DFT results

adsorbate-free In2O3(111) (bixbyite), ligand transfer O* + BBr3 → O-BBr2* + Br*, which hands Br to a top In atom (originally bonded to 5 O), 1.78 nm^2 surface supercell by HSE06-D3(BJ)//r2SCAN+rVV10 (remark: not checked against measurements; includes a rearrangement of the surface; the ligand ends on another atom) -> reaction energy relative to the separated reactants -2.12 eV
corundum (alumina), (F_O–V_O) defect complex, N↑ − N↓ equivalent to 0 μB at q = -1 and 1 μB at q = -2 by DD-r2SCAN (remark: a lower electronic state was found; the same atoms are lower as another defect; such barriers missed their lab check, and real ones can be far lower) -> classical electron trapping barrier from configuration-coordinate potential energy curves, defect charge -1 before capture 0.03 eV, Marcus electron-capture barrier, q = -1 0.03 eV
reaction NiCp(NO)* → Ni(NO)* + (Cp)* on Ni-terminated δ-Ni2Si(100) (axes b < a < c) precovered with 13.4 Si per nm², cell cross-section 1.05 nm^2 by r2SCAN+rVV10//rev-vdW-DF2 (remark: the same calculation in rev-vdW-DF2 missed its lab check on clean surfaces' barriers; the barrier may be too high, as the path starts above the reactants' lowest state; the surface itself rearranges; the clean surface was searched harder than the layer; DFT didn't follow the whole path; it binds differently on the clean surface) -> E_TS(covered) − E_TS(clean), both relative to the gas phase 0.52 eV
Co in P63/mmc, (0 1 -1 10) surface, unreconstructed, vicinal to (0001) by LDA on rescaled PBEsol geometries (remark: not checked against measurements) -> work function φ 5.13 eV
indium zinc oxide (amorphous, 2 In per 1 Zn), O atom (bonded to 3 In and 1 Zn; 3.88 Å from the defect) at interstitial H (charge -1; as H on metal; nearest metals Zn at 1.6 Å, Zn at 1.7 Å, In at 2.9 Å, In at 3.3 Å and Zn at 3.6 Å) by r2SCAN meta-GGA (remark: such values missed their lab check; a learned potential made the glass; usually not the lowest form at this charge; includes a lasting rearrangement of the glass) -> ¹⁷O quadrupole coupling constant (C_Q) 1.81 MHz, quadrupolar asymmetry parameter η_Q 0.64
surface obtained by adding 22.4 O atoms per nm² to the bare (100) face of TiN, recoil ejection of O from the surface, 0.71 nm² slab at 0 K, outermost O with 2 bonds to substrate Ti, launched at 9.905 eV along the outward normal, single run by r2SCAN molecular dynamics -> magnetic moment from the spin density inside the O's atomic spheres at a simulation time of 5.1 fs 0.00 μ_B, magnetic moment from the spin density inside the O's atomic spheres at a simulation time of 11.27 fs 0.00 μ_B, magnetic moment from the spin density inside the O's atomic spheres at a simulation time of 18.16 fs 0.83 μ_B, magnetic moment from the spin density inside the O's atomic spheres at a simulation time of 28.89 fs 1.13 μ_B, magnetic moment from the spin density inside the O's atomic spheres at a simulation time of 42.97 fs 1.28 μ_B, magnetic moment from the spin density inside the O's atomic spheres at a simulation time of 59.72 fs 1.34 μ_B
ordered Hf0.5Zr0.5O2 in Pc, (Sr_Hf–Ti_Hf) defect complex, polar orthorhombic phase, Hf and Zr in alternate (001) planes, charge -1, spin 1/2, about C1 symmetry, nucleus: Zr with 7 O at 2.02 to 2.30 Å, 3.97 Å from the atom with the most spin by HSE06 hybrid DFT (remark: this charge is never the stable one; the isotropic part lacks core polarization) -> ⁹¹Zr anisotropic hyperfine coupling constant b (A∥ = a + 2b) -5.29 MHz
β-Si3N4(0001) covered with NH2 (6.0 nm⁻²) and NH (6.0 nm⁻²), band of the Si-N stretch of NH2 bonded to Si (3 modes per cell) at the reacting site before the step N-H* + Si(nPr)(OMe)3 → N-Si(nPr)(OMe)2* + MeOH, supercell cross-section 1.5 nm² by rev-vdW-DF2 (remark: such values missed their lab check in r2SCAN+rVV10) -> mean harmonic wavenumber weighted by IR intensity 810 cm^-1
α-antimony telluride, Er_Sb defect by DD-RSH-CAM -> d_NN(Er–Te) at q = 0 3.06 Å, distance of the Er atom from the lattice site, charge 0 0.13 Å
α-quartz SiO2(0001) with 9.7 geminal silanols per nm², after 9.7 exchanges per nm² of OH for Cl, one impact of a neutral 25 eV Ar atom, incident along the normal, aimed at a point 0.1 Å from the highest Si atom, on a line that passes 1.31 Å from Cl 1.5 Å above the top and 0.10 Å from Si at the top, slab at 0 K, depths below the host's highest atom, negative above it by r2SCAN molecular dynamics (remark: one trajectory, not a mean) -> instantaneous slab kinetic energy (t = 1.2 fs) 0.00 eV, instantaneous slab kinetic energy (t = 7.1 fs) 0.00 eV, instantaneous slab kinetic energy (t = 13 fs) 0.01 eV, instantaneous slab kinetic energy (t = 19 fs) 0.36 eV, instantaneous slab kinetic energy (t = 24.1 fs) 2.39 eV, instantaneous slab kinetic energy (t = 26.9 fs) 4.44 eV
third transition state in the aqueous cleavage of the Ge-Ge bond of Ge(OH)3-GeH3 (a cluster model of germanium) by acid hydrolysis with H3O⁺, 3 further explicit waters, etchant at 1 mol/L, associative path; at this point: 2 H transfers by ωB97M-V/SMD//B3LYP-D4 -> central Ge atomic charge (IAO) 1.82 e, partial charge on the leaving germanium from intrinsic atomic orbital analysis -0.22 e
TaN(001)/amorphous Al2O3/TaN(001), model's 31 Al atoms bonded to four O in the amorphous Al2O3 in a stack by PBEsol on r2SCAN geometries (remark: atoms' shifts narrowly missed their lab check; one small model of the interface; the stack has a lower, rebuilt form; the shift's zero is unsure by a few tenths of an eV; the frozen core made Al's shifts 12% off in test molecules) -> avg. initial-state Al 2p BE shift vs. the mean BE in a-Al2O3, 3–5.5 Å from the metal -0.04 eV, minimum initial-state Al 2p binding energy minus the mean value in the amorphous Al2O3 layer 3–5.5 Å from the metal -0.75 eV, maximum initial-state Al 2p binding energy minus the mean value in the amorphous Al2O3 layer 3–5.5 Å from the metal 0.54 eV
Sn–O bond cleavage in Sn(OH)3-OSn(OH)3 (a cluster model of SnO2) by HF2⁻ in aqueous solution, no further explicit waters, etchant at 1 mol/L, a path on which the metal first binds the new group by ωB97M-V/SMD//B3LYP-D4 (remark: this method missed its lab check; includes the metal's uptake of water; the metal may hold too few waters; with so few waters the separated reactants lie too high, so the etchant seems too reactive; forms with a further bridge, which can be much lower, were left out) -> G_rel of the 1st intermediate (intact bond, new metal-bound group other than H2O, T = 25 °C, referenced to separated reactants) -60.5 kJ mol⁻¹, Gibbs free energy of TS2 (Sn–F bond formation) relative to the separated reactants at 25 °C -26.2 kJ mol⁻¹, ΔG(IM2) relative to isolated reactants (bond unbroken, new metal-bound group other than H₂O, T = 25 °C) -96.7 kJ mol⁻¹, Gibbs energy ΔG of transition state 3 (hydrogen transfer step) with respect to infinitely separated reactants at 25 °C -44.0 kJ mol⁻¹
the aqueous equilibrium [Mn(C6H5N3)(H2O)5]²⁺ ⇌ [Mn(C6H4N3)(H2O)5]⁺ + H⁺, ligand, in any protonation state: benzotriazole by r2SCAN-D4/SMD//B3LYP-D4 with 12 explicit outer waters (remark: the same calculation in ωB97M-V/SMD missed its lab check; the method's mean absolute error on like measurements is 2.6 log units) -> pKa value at 25 °C 4.3
Ge(100)-(2×1) surface with one OH and one H per dimer (all OH on the same side of the dimer row), etch step (*Ge)2(*GeH)Ge(OH) + HBr(g) → (*Ge)2GeBr(OH) + *GeH2 (HBr breaking the Ge-Ge dimer bond), at the Ge whose 2.51 Å bond ruptures, initially bound to O at 1.80 Å and to Ge at 2.44, 2.45 and 2.51 Å, lateral cell area 1.28 nm² by transition-state theory on HSE06-D3(BJ)//r2SCAN+rVV10 with a ωB97M-V cluster correction (remark: r2SCAN+rVV10 missed its lab check on barriers; a higher saddle may lie on the way; a proton is already shared or passed in the adsorbed state) -> log base 10 of the per-second reaction rate constant of the adsorbed species at 25 °C -16.1, log base 10 of the per-second reaction rate constant of the adsorbed species at 250 °C -3.4, log base 10 of the per-second reaction rate constant of the adsorbed species at 600 °C 3.4
amorphous InGaZnO4 of low density (4.75 g/cm³), H atom (neighbours Ga at 1.57 Å (which has 3 O), In at 2.17 Å (5 O); nearest O at 2.54 and 2.72 Å) at an O vacancy with one H 3.6 Å away (charge 0; as H on metal; the missing O was bonded to 1 In, 2 Ga and 1 Zn; the metals nearest to the vacant site are Ga at 1.8 Å, Zn at 2.7 Å, Ga at 3.0 Å, Ga at 3.4 Å and Ga at 3.7 Å) by r2SCAN meta-GGA (remark: not checked against measurements; a learned potential made the glass; this form is never the stable one in HSE06) -> isotropic hyperfine coupling a_iso(¹H) 9.9 MHz, principal ¹H hyperfine coupling constant of least magnitude 8.6 MHz, ¹H HFCC (intermediate-magnitude principal component) 9.0 MHz, largest-magnitude principal value of the ¹H hyperfine tensor 12.2 MHz
Mo in Im-3m, randomly placed F atoms on Mo sites, 3.0 per 100 lattice sites, atoms at rest, averaged over directions by LDA + Kubo-Greenwood on PBEsol geometries (remark: many defects may have changed form on relaxing) -> ρ_res 27.9 μΩ-cm, ρ_res/c (c = defect concentration) 9.3 μΩ cm per % of sites
clean β-Mo2N-structure W2N(001), tetragonal phase, ordered monolayer of the amine C4H11N (R-NH2 → RNH2*, R = butyl) by rev-vdW-DF2 (remark: this kind of calculation missed its lab check) -> energetically most favourable coverage on a per-molecule basis, of 3.64 and 5.46 3.64 molecules/nm²
pristine ZrN(100) surface, etch step *Zr + *NH2 + HCl(g) → *Zr-Cl + NH3(g) (HCl turning NH2 into NH3; once the site has reacted with 2 HCl), 1.36 nm^2 surface supercell by r2SCAN+rVV10 (remark: not checked against measurements; other bonds change too) -> minimum ΔE_rxn over the sites sampled (separated reactants → separated products) -1.12 eV
breakdown of Al(CH3)F2 already adsorbed on platinum (111) into AlF2* and CH3* by rev-vdW-DF2 (remark: this method missed its lab check) -> transition-state energy relative to the gas-phase reactant -1.69 eV
beta-gallium oxide in C2/m, K_Ga defect, Ga site with O coordination number 6 and average bond distance 2.00 Å, supercell moment 1 μB for charge +1, 0 μB for charge 0 by DD-r2SCAN (remark: the same atoms are lower as another defect) -> ΔQ (+1/0) 2.58 amu^½ Å, ΔR_max between charge states +1 and 0 0.19 Å
anatase titanium dioxide, N_O defect, μ_tot(q = +6) = 1 μB, μ_tot(q = +5) = 0 μB, q = +5 in a metastable atomic configuration by r2SCAN meta-GGA (remark: it has rearranged away from the named sites; one charge is never the lowest (negative U); an unsure charge correction; from an extrapolated curve; such values missed their lab check) -> Franck–Condon energy E_FC in final charge state +6, from the ground-state geometry of initial charge state +5 1.41 eV, mean number of phonons emitted (Huang–Rhys factor) on relaxing in charge state +6 from the charge +5 geometry 29
isolated Au adatom on Cl-passivated Si(111) with one Cl per top-layer Si atom by r2SCAN+rVV10 (remark: this method missed its lab check on barriers; the adatom is metastable, as it's lower once it enters or rearranges the surface; may depend on the cell and k-mesh) -> hopping barrier along the easiest diffusion direction 0.177 eV
H2SO4-induced splitting of WO2(OH)-OWO2OH (WO3 model cluster) at its W–O bond under aqueous conditions, 1 M pre-complexed etchant, +3 explicit H2O, new metal-ligand bond forms first by ωB97M-V/SMD//B3LYP-D4 (remark: this method missed its lab check; includes the metal's uptake of water; the metal may hold too few waters; forms with a further bridge, which can be much lower, were left out) -> reactant complex (RC) electronic energy relative to infinitely separated reactants -109.1 kJ mol⁻¹, electronic energy of the first transition state (W-O bond formation) relative to the separated reactants -104.6 kJ mol⁻¹, E_el(INT1, bond intact, new non-water group on the metal) − E_el(separated reactants) -128.3 kJ mol⁻¹, electronic energy at the second saddle point (forming W···O bond) with the separated reactants taken as zero -104.8 kJ mol⁻¹, electronic energy, with respect to the isolated reactants, of the second intermediate with the bond unbroken and a new group other than H2O bound to the metal centre -129.5 kJ mol⁻¹, ΔE(TS3, W–O cleavage) relative to isolated reactants -87.6 kJ mol⁻¹